Simulation summary

Within r2SCAN+SOC, conduction-band electrons in BaAs₂O₆ in C2/c is found to have a Seebeck coefficient at 300 K (doping 1e+18 per cm³) of -410 μV/K, a Seebeck coefficient at 300 K (doping 1e+19 per cm³) of -218 μV/K and a Seebeck coefficient at 300 K (doping 1e+20 per cm³) of -72 μV/K.